Computed values

Within r2SCAN meta-GGA, a (301) slab of InVO4 (indium vanadate) (I41/amd, tetragonal) is found to have a specific surface energy of 0.7 J m⁻².

Within r2SCAN+U+rVV10, RuCrSbO7 (C2, monoclinic) is found to have a density of 6.10 g/cc and a density of states at the Fermi level of 0.343 per eV per atom.